Computed values

formula & symmetry & system & functional & result \\
\hline
BiSb & R3m & - & r2SCAN+rVV10 & Bader partial charge averaged over Bi sites 0.24 e; Bader partial charge averaged over Sb sites -0.24 e \\
Fe2TiAl & P4/mmm & - & r2SCAN meta-GGA & interband ε$_2$ at 3 eV 17; interband ε$_2$ at 5 eV 8.7 \\
C23H27N3O3S & P1 & - & r2SCAN+rVV10 & m$_e$* at 18° from the (010) plane normal 0.49 m0; electron effective mass at 3° from the a axis 4.9 m0 \\
U$_2$Cs$_3$SCl$_{10}$ & I4/mmm, No. 139 & - & r2SCAN+U & n-type DOS effective mass 4.8 m0; effective conduction band density of states (300 K) 2.7e+20 per cm³; ΔE to next CB (same spin) 0.20 eV; separation between the spin-up and spin-down conduction band minima 1.00 eV; hole mass 20 m0; density of states effective mass of holes 9.2 m0 \\
AlGaCu & F-43m, No. 216 & - & r2SCAN meta-GGA & wavelength of the dip in reflectivity 590 nm; minimum reflectance of the dip 37 % \\
Ga$_8$RhY$_2$ & P4/mmm, No. 123 & - & r2SCAN meta-GGA & resistivity–mean free path product along the worst axis 26.1 ×10⁻¹⁶ Ω m² \\
Y2MgIr2 & Immm & 193Ir Mössbauer spectrum & r2SCAN meta-GGA & Ir IS vs. Ir metal 1.67 mm/s \\
AuCuCs$_2$Br$_2$Cl$_4$ & I4/mmm, No. 139 & - & r2SCAN+rVV10 & ⟨V$_{Bader}$⟩(Cs) 36.3 Å3; ⟨V$_{Bader}$⟩(Cu) 12.9 Å3; ⟨V$_{Bader}$⟩(Au) 19.2 Å3; ⟨V$_{Bader}$⟩(Br) 33.5 Å3; ⟨V$_{Bader}$⟩(Cl) 28.4 Å3 \\